Simulation summary

MoSi$_4$C$_5$ (P3m1) by DFT-PBEsol → ΔE$_f$ -0.02 eV per atom
HfTa$_2$ (P$\bar{6}$m2) by SCAN → ΔE$_f$ 0.25 eV per atom
Mg$_2$Zn$_3$Se$_3$Te$_2$ (Cm) by DFT (LDA) (remark: doubtful: it includes the strain energy of another functional's geometry) → ΔE$_f$ -0.73 eV per atom
ZrVNiSi$_3$ (Amm2) by DFT-PBEsol → ΔE$_f$ -0.55 eV per atom
YSc2InN4 (P4/mmm) by DFT (LDA) → ΔE$_f$ -1.60 eV per atom
LuYRu$_2$Si$_2$ (P4mm) by DFT (r2SCAN) → ΔE$_f$ -0.89 eV per atom
Cu3AuSn4Sb4 (P-43m) by AM05 → ΔE$_f$ 0.01 eV per atom
Pb$_2$CaSnTe$_4$ (P2/m) by DFT (r2SCAN) → ΔE$_f$ -0.79 eV per atom
Hf3InN4 (Pm-3m) by DFT (LDA) → ΔE$_f$ -1.56 eV per atom
Ge$_3$Sb$_2$S$_6$ (R3m) by rVV10 → ΔE$_f$ -0.34 eV per atom
AlB2-type HfB$_2$ (P6/mmm) by OFR2 → ΔE$_f$ -1.05 eV per atom [measured: formation enthalpy = -80 kcal/mol (298 K)]
MgAgVO$_4$ (I$\bar{4}$) by DFT-PBEsol → ΔE$_f$ -2.01 eV per atom